Calculations on niobium monoselenide (space group P4̄3m) with r2SCAN meta-GGA yield a volume per atom of 19.2 Å3/atom.
Calculations on the (101̄7) surface of ilmenite-type calcium metastannate with r2SCAN meta-GGA yield an E_surf of 1.10 J/m².